Ba8O(O2)7 (C2/m, #12), (001) slab | r2SCAN | valence band maximum below the vacuum level: 4.5 eV
Rb2PdGeO4 (P-1), (001) surface | r2SCAN | valence band maximum below the vacuum level: 3.5 eV